First-principles data

monoclinic HfO2 in P21/c, Nb on Hf's site next to Y on Hf's site, charge -1, spin 1/2, about C1 symmetry, nucleus: O with 1 Hf at 2.01 Å, 1 Nb at 2.02 Å and 1 Y at 2.27 Å, 2.02 Å from the atom with the most spin by hybrid DFT (HSE06) → ¹⁷O A-tensor eigenvalue of smallest magnitude -6.69 MHz, ¹⁷O principal hyperfine coupling constant (middle by magnitude) 7.65 MHz, ¹⁷O HFC principal value A_ii (greatest in magnitude) 8.76 MHz, core contribution to the ¹⁷O Fermi contact term 2.11 MHz
alpha-Al2O3 in R-3c, ruthenium atom occupying an aluminum lattice site, charge -2, spin 1/2, about C1 symmetry, nucleus: O with 3 Al at 1.75 to 1.86 Å and 1 Ru at 2.23 Å, 2.23 Å from the atom with the most spin by hybrid DFT (HSE06) (remark: this charge is never the stable one) → ¹⁷O A-tensor eigenvalue of smallest magnitude -65.9 MHz, ¹⁷O principal hyperfine coupling constant (middle by magnitude) -66.0 MHz, ¹⁷O HFC principal value A_ii (greatest in magnitude) -94.0 MHz, core contribution to the ¹⁷O Fermi contact term 6.16 MHz
monoclinic ZrO2 in P21/c, complex of a tantalum atom occupying a zirconium lattice site and a scandium atom occupying a zirconium lattice site, charge +1, spin 1/2, about C1 symmetry, nucleus: O with 1 Sc at 2.14 Å and 2 Zr at 2.20 to 2.26 Å, with the most spin by hybrid DFT (HSE06) → ¹⁷O A-tensor eigenvalue of smallest magnitude 79.3 MHz, ¹⁷O principal hyperfine coupling constant (middle by magnitude) 80.2 MHz, ¹⁷O HFC principal value A_ii (greatest in magnitude) -290 MHz, core contribution to the ¹⁷O Fermi contact term 105 MHz